With rev-vdW-DF2, we obtain for Ir_W point defect in suspended monolayer 2H-WSe2 a lowest-energy charge state for a mid-gap Fermi level of 0.00 e.